First-principles data

Formula & Symmetry & Theory & Result \\
\hline
C10H8Hg2N6S4 & C2/c, monoclinic & r²SCAN+rVV10 & electron mass (at 10° from the normal to the ab plane) 1.1 m_e; electron mass (along b) 3.1 m_e; electron mass (at 10° from a) 8.7 m_e \\
clinopyroxene CaGe2MgO6 & - & DFT-r2SCAN & electron mass (at 12° from c) 0.37 m_e; electron mass (at 12° from the normal to the bc plane) 0.44 m_e; electron mass (along b) 0.45 m_e \\
Br7Mg2Rb2Tl & I4/mmm, tetragonal & r²SCAN+rVV10 & electron mass (in the ab plane) 0.35 m_e; electron mass (along c) 1.5 m_e \\
C16H12CuN4O4 & C2/c, monoclinic & r²SCAN+rVV10 & electron mass (along c) 5.2 m_e \\
IrMgO6Ta & P42nm, tetragonal & DFT-r2SCAN & electron mass (in the ab plane) 4.0 m_e \\
Sr3PtGa10O20 & C2/m & DFT-r2SCAN & electron mass (along b) 0.35 m_e; electron mass (at 7° from [10−1]) 0.36 m_e; electron mass (at 23° from the normal to the ab plane) 0.41 m_e \\
Li3PmSm2Te6 & C2/m, monoclinic & r²SCAN+rVV10 & electron mass (along a) 0.36 m_e; electron mass (along b) 0.36 m_e; electron mass (normal to the ab plane) 0.45 m_e \\
RaSe2 & C2/c, monoclinic & r²SCAN+rVV10 & electron mass (along a) 0.14 m_e; electron mass (along b) 0.52 m_e; electron mass (normal to the ab plane) 16 m_e \\